Relaxed structures from a DFT study of interstitial H near the interface of pseudomorphic In0.5Ga0.5As on InP(001)

They can include metastable forms and reference structures, such as a clean host or a free molecule. Learned potentials proposed many of the starting structures, and made any amorphous part.

A periodic cell (As112Ga48HIn144P80, charge -1), relaxed in HSE06:
385
Lattice="11.8138 11.8138 0 -11.8138 11.8138 0 0 0 35.5036" pbc="T T T"
As -1.531 1.573 0.741
As 1.536 4.339 0.744
As 4.373 7.478 0.744
As -4.372 10.246 0.749
As 1.535 10.247 0.745
As 7.446 10.249 0.746
As -1.536 13.383 0.749
As -4.371 16.152 0.745
As 1.535 16.153 0.749
As 7.451 16.154 0.738
As 1.538 22.067 0.739
As -7.443 7.475 0.753
As -1.539 7.475 0.75
As -7.444 13.379 0.751
As 4.377 13.392 0.753
As -1.526 19.295 0.753
In 0.001 0.003 2.173
Ga -2.95 2.955 2.224
Ga 2.951 2.956 2.227
In -5.901 5.904 2.174
In 0.002 5.906 2.175
In 5.907 5.909 2.174
Ga -8.863 8.866 2.227
Ga -2.955 8.86 2.231
Ga 2.954 8.862 2.225
Ga 8.862 8.865 2.229
In -5.908 11.813 2.18
In 0.001 11.813 2.178
In 5.91 11.815 2.177
Ga -2.955 14.77 2.228
Ga 2.956 14.772 2.232
In 0.004 17.723 2.182
As -1.597 4.455 3.673
As 4.31 4.456 3.672
As -4.311 7.359 3.676
As 1.598 7.361 3.671
As -7.505 10.361 3.676
As -1.597 10.361 3.674
As 4.311 10.363 3.672
As 10.219 10.365 3.673
As -10.218 13.268 3.673
As -4.31 13.268 3.674
As 1.598 13.268 3.673
As 7.507 13.27 3.672
As -1.597 16.269 3.674
As 4.313 16.272 3.675
As -4.309 19.175 3.672
As 1.599 19.178 3.676
In -0.001 2.954 5.118
In -5.908 8.86 5.119
In 0.001 8.86 5.117
In 5.907 8.861 5.116
In -5.908 14.769 5.117
In 0 14.768 5.117
In 5.908 14.768 5.118
In -0.001 20.677 5.118
Ga -2.953 5.907 5.161
Ga 2.953 5.908 5.159
Ga -8.862 11.816 5.161
Ga -2.954 11.815 5.16
Ga 2.954 11.815 5.16
Ga 8.861 11.816 5.16
Ga -2.954 17.722 5.16
Ga 2.956 17.725 5.162
As -4.322 4.423 6.611
As 1.584 4.423 6.609
As -1.584 7.392 6.61
As 4.323 7.393 6.609
As -10.23 10.331 6.612
As -4.323 10.33 6.61
As 1.584 10.329 6.609
As 7.491 10.33 6.609
As -7.492 13.3 6.61
As -1.584 13.299 6.61
As 4.323 13.299 6.61
As 10.23 13.3 6.612
As -4.323 16.237 6.609
As 1.585 16.238 6.609
As -1.585 19.207 6.61
As 4.323 19.207 6.614
In -0.001 0.001 8.079
Ga -2.954 2.954 8.08
Ga 2.953 2.954 8.079
In -5.906 5.907 8.08
In 0 5.907 8.078
In 5.906 5.908 8.077
Ga -8.861 8.862 8.081
Ga -2.953 8.861 8.078
Ga 2.953 8.861 8.078
Ga 8.86 8.861 8.079
In -5.907 11.815 8.077
In 0 11.814 8.077
In 5.907 11.814 8.078
Ga -2.954 14.768 8.078
Ga 2.953 14.768 8.078
In 0 17.722 8.077
As -1.592 4.431 9.549
As 4.315 4.431 9.548
As -4.315 7.384 9.548
As 1.591 7.384 9.548
As -7.499 10.339 9.548
As -1.592 10.338 9.547
As 4.315 10.337 9.547
As 10.221 10.338 9.548
As -10.223 13.292 9.549
As -4.316 13.291 9.547
As 1.591 13.291 9.547
As 7.498 13.291 9.548
As -1.592 16.245 9.547
As 4.315 16.244 9.548
As -4.317 19.198 9.547
As 1.59 19.198 9.548
In -0.001 2.954 11.018
Ga -2.954 5.907 11.017
Ga 2.952 5.907 11.017
In -5.907 8.861 11.017
In 0 8.861 11.017
In 5.905 8.86 11.017
Ga -8.861 11.815 11.017
Ga -2.954 11.814 11.016
Ga 2.952 11.814 11.016
Ga 8.859 11.814 11.017
In -5.908 14.768 11.017
In -0.001 14.767 11.016
In 5.906 14.767 11.018
Ga -2.955 17.721 11.016
Ga 2.952 17.72 11.016
In -0.001 20.674 11.018
As -4.324 4.438 12.486
As 1.583 4.439 12.486
As -1.584 7.376 12.486
As 4.322 7.375 12.486
As -10.231 10.345 12.486
As -4.323 10.346 12.485
As 1.583 10.345 12.486
As 7.489 10.345 12.486
As -7.492 13.283 12.486
As -1.585 13.283 12.485
As 4.321 13.282 12.485
As 10.229 13.282 12.486
As -4.324 16.252 12.486
As 1.583 16.252 12.484
As -1.586 19.189 12.485
As 4.322 19.19 12.483
Ga -2.955 2.953 13.935
Ga 2.953 2.954 13.936
Ga -8.861 8.859 13.934
Ga -2.954 8.861 13.935
Ga 2.952 8.86 13.936
Ga 8.858 8.859 13.935
Ga -2.955 14.767 13.935
Ga 2.951 14.766 13.934
In -0.001 0 13.978
In -5.909 5.908 13.976
In -0.001 5.907 13.979
In 5.905 5.906 13.979
In -5.908 11.814 13.977
In -0.002 11.814 13.977
In 5.905 11.812 13.978
In -0.003 17.719 13.976
As -1.599 4.406 15.422
As 4.308 4.406 15.424
As -4.312 7.408 15.421
As 1.596 7.407 15.424
As -7.504 10.312 15.421
As -1.598 10.314 15.423
As 4.308 10.312 15.424
As 10.215 10.312 15.421
As -10.218 13.314 15.422
As -4.311 13.314 15.422
As 1.595 13.314 15.422
As 7.502 13.313 15.421
As -1.598 16.219 15.422
As 4.308 16.22 15.419
As -4.312 19.221 15.424
As 1.595 19.22 15.419
In -0.001 2.953 16.919
Ga -2.957 5.907 16.866
Ga 2.952 5.906 16.87
In -5.906 8.863 16.919
In -0.001 8.861 16.92
In 5.904 8.859 16.921
Ga -8.861 11.811 16.866
Ga -2.954 11.814 16.869
Ga 2.95 11.813 16.868
Ga 8.857 11.812 16.867
In -5.907 14.767 16.919
In -0.002 14.767 16.919
In 5.904 14.767 16.916
Ga -2.956 17.718 16.868
Ga 2.949 17.717 16.864
In -0.001 20.673 16.916
As -4.374 4.52 18.348
As -1.54 7.292 18.347
As -10.282 10.428 18.348
As -7.442 13.194 18.347
As 4.369 13.201 18.347
As 10.276 13.197 18.347
As -1.534 19.103 18.346
As 4.369 19.104 18.341
As 1.533 4.521 18.352
As 4.37 7.29 18.352
As -4.371 10.43 18.352
As 1.533 10.429 18.352
As 7.44 10.428 18.351
As -1.537 13.198 18.351
As -4.373 16.335 18.351
As 1.533 16.334 18.351
In -2.95 8.863 19.914
In 2.951 8.858 19.914
In -8.86 14.761 19.908
In -2.955 14.766 19.914
In 2.949 14.762 19.913
In 8.858 14.764 19.909
In 5.9 17.72 19.949
In -2.953 20.67 19.907
In 2.951 20.669 19.902
In -0.007 5.908 19.954
In 5.904 5.905 19.961
In -5.906 11.817 19.96
In -0.002 11.813 19.96
In 5.902 11.815 19.954
In 11.809 11.812 19.956
In -0.005 17.717 19.959
P 1.466 1.495 21.402
P -1.475 4.406 21.403
P -4.445 7.405 21.396
P 1.459 7.405 21.401
P 7.384 7.401 21.401
P -7.379 10.308 21.396
P -1.466 10.313 21.412
P 4.432 10.323 21.401
P -4.439 13.316 21.411
P 1.471 13.307 21.41
P 7.375 13.31 21.405
P -7.378 16.211 21.401
P -1.476 16.223 21.41
P 4.433 16.223 21.402
P 1.471 19.217 21.402
P -1.474 22.128 21.404
In 2.944 5.898 22.847
In -0.001 2.953 22.904
In -2.964 5.907 22.854
In -5.908 8.86 22.9
In 0.019 8.875 22.922
In 5.906 8.86 22.886
In -8.862 11.804 22.853
In -2.95 11.817 22.865
In 2.936 11.795 22.883
In 8.853 11.808 22.869
In -5.894 14.785 22.92
In -0.005 14.763 22.902
In 5.903 14.768 22.899
In -2.971 17.705 22.881
In 2.95 17.718 22.865
In -0.001 20.671 22.899
P -1.498 7.379 24.332
P 4.421 7.37 24.3
P -4.426 10.343 24.35
P -7.388 13.268 24.333
P 4.421 13.286 24.346
P -1.48 19.187 24.346
P -4.425 4.434 24.352
P 1.478 4.434 24.356
P -10.336 10.344 24.352
P 1.523 10.306 24.392
P 7.383 10.339 24.356
P -1.482 13.282 24.359
P 10.328 13.28 24.351
P 1.479 16.249 24.354
P -4.459 16.288 24.389
P 4.423 19.189 24.353
In -5.906 5.905 25.828
In -0.042 5.895 25.814
In -8.863 8.861 25.827
In -2.953 8.86 25.825
In -5.908 11.814 25.826
In 0.016 11.796 25.811
In 5.904 11.825 25.828
In 11.807 11.813 25.834
In -8.873 14.727 25.814
In -2.97 14.782 25.812
In 2.952 14.763 25.828
In 8.859 14.761 25.834
In -0.005 17.719 25.829
In -2.944 20.672 25.828
In 5.82 5.968 25.911
In 3.022 8.767 25.919
P 1.46 1.47 27.306
P -1.483 4.415 27.306
P -4.432 7.383 27.3
P 1.36 7.401 27.28
P -7.383 10.336 27.299
P -1.485 10.349 27.294
P 10.337 10.34 27.303
P 4.428 10.384 27.306
P -4.421 13.282 27.295
P 1.468 13.291 27.299
P 7.385 13.29 27.304
P -7.366 16.133 27.279
P -1.476 16.237 27.299
P 4.431 16.242 27.3
P -4.389 19.195 27.305
P 1.473 19.197 27.3
H 4.358 7.322 27.352
In 3.182 6.139 28.543
In 5.833 8.79 28.718
In 0.051 3.004 28.803
In -2.949 5.907 28.773
In -5.905 8.862 28.773
In -0.039 8.87 28.785
In -8.86 11.818 28.772
In -2.953 11.815 28.77
In 2.947 11.827 28.78
In 8.858 11.812 28.789
In -5.899 14.73 28.784
In -0.004 14.764 28.769
In 5.907 14.764 28.775
In -2.942 17.717 28.779
In 2.952 17.719 28.773
In -0.004 20.674 28.774
P 1.59 4.53 30.138
P -1.465 1.501 30.233
P -4.424 4.422 30.247
P -7.389 7.391 30.246
P -10.333 10.331 30.247
P 1.48 10.326 30.25
P 7.366 10.307 30.21
P -4.43 16.236 30.249
P 1.48 16.235 30.248
P -1.49 7.384 30.265
P -4.424 10.33 30.25
P -7.395 13.289 30.263
P -1.483 13.297 30.251
P 4.426 13.302 30.257
P -1.479 19.205 30.256
P 4.448 7.417 30.357
In 0.054 5.878 31.647
In 0 0.013 31.696
In -2.94 2.954 31.732
In 2.924 3.007 31.683
In -5.906 5.906 31.698
In -8.862 8.862 31.735
In -2.957 8.856 31.743
In 8.846 8.879 31.718
In -5.911 11.81 31.705
In 0.002 11.811 31.698
In 5.924 11.8 31.682
In -2.958 14.77 31.735
In 2.954 14.769 31.741
In -5.894 17.713 31.738
In 0.001 17.722 31.703
In 2.944 8.875 31.778
P 4.431 4.438 33.202
P -1.45 4.462 33.174
P -4.441 7.361 33.201
P 1.456 7.358 33.203
P -7.379 10.354 33.2
P -1.473 10.359 33.197
P 4.443 10.381 33.21
P 10.343 10.363 33.187
P -10.333 13.29 33.174
P -4.437 13.268 33.197
P 1.47 13.271 33.198
P 7.382 13.27 33.186
P -1.47 16.265 33.198
P 4.436 16.268 33.199
P -4.416 19.183 33.209
P 1.473 19.177 33.198
In 0.003 2.957 34.631
In -0.006 8.857 34.647
In 5.91 8.864 34.642
In -5.912 14.763 34.646
In -0.001 14.767 34.645
In 5.913 14.766 34.638
In -0.002 20.681 34.639
In -2.938 5.904 34.676
In 2.955 5.909 34.685
In -5.91 8.858 34.65
In -8.864 11.829 34.677
In -2.953 11.815 34.691
In 2.957 11.826 34.7
In 8.863 11.817 34.685
In -2.943 17.726 34.7
In 2.955 17.723 34.694
